Calculated properties

HfAuIn [F-43m] | DFT-LDA | bulk modulus: 145 GPa
Mg3Hg5S6Se2 [P3m1] | PET-OMat-S (machine-learned potential) | bulk modulus: 48 GPa